Calculated properties

* ordered InTe0.5Se0.5 in P-6m2, no. 187: GW (G0W0 from r²SCAN) calculated bandgap 0.90 eV
* Y2Mg17 in R-3m, no. 166: r²SCAN Y 4d electron count per atom (filled states) 2.7, occupied Y 4d band centre relative to EF -1.11 eV
* Ti3GaC in Cmmm, no. 65: r²SCAN volume per atom 14.4 Å^3/atom
* CsRbPuO3 in C2/c, no. 15: r²SCAN saturation magnetization 0.32 T
* Zr5MnRu4 in P4/mmm, no. 123: r²SCAN volume per atom 17.6 Å^3/atom
* Sr4FeRuO8 in Cmmm: r²SCAN+U electron effective mass along c 0.81 m_0
* Cu5Zn in Amm2, no. 38: r²SCAN ⟨V_Bader⟩(Cu) 11.8 Å³, ⟨V_Bader⟩(Zn) 11.7 Å³
* C18H14N2O4S in P-1, no. 2: r²SCAN+rVV10 volume per atom 9.8 Å^3/atom
* ScAgGa6 in Cmmm, no. 65: r²SCAN real part ε1 of the complex permittivity for 633 nm light -25, ε2 at 633 nm 34
* Sc3In2Te6 in C2/m, no. 12: r²SCAN+rVV10 interband imaginary permittivity ε″ at 3 eV 11, interband imaginary permittivity ε″ at 5 eV 9.5
* La3AuO6 in P2/m, no. 10: r²SCAN modulus of rigidity (G) 45.2 GPa, Young's modulus (Y) 121 GPa, ν 0.34, mass per unit volume 7.59 g cm⁻³, B 116 GPa, universal anisotropy 2.4
* MgPd6Zn5 in Cmmm, no. 65: r²SCAN ⟨V_Bader⟩(Mg) 5.2 Å³, ⟨V_Bader⟩(Pd) 17.8 Å³, ⟨V_Bader⟩(Zn) 11.6 Å³
* Ba2MgPd4Sn3 in P-4m2, no. 115: r²SCAN shortest Pd–Sn bond length 2.70 Å, shortest Mg–Pd bond length 2.74 Å, shortest Ba–Pd bond length 3.56 Å
* NaBaCuF6 in P312: r²SCAN electron DOS effective mass 22 m_0, effective DOS Nc (T = 300 K) 2.6e+21 cm⁻³, ΔE to next CB (same spin) 0.00 eV, effective mass of a hole (m*h) 33 m_0, mdh* 21 m_0, valence band effective density of states Nv at room temperature 2.5e+21 cm⁻³
* K2CrI4 in I4/mmm: r²SCAN+U+rVV10 real part ε1 of the complex permittivity for 633 nm light 3.3, ε2 at 633 nm 0.34
* Fe3Pd2Pt in Cmmm: r²SCAN ΔHf -0.20 eV/atom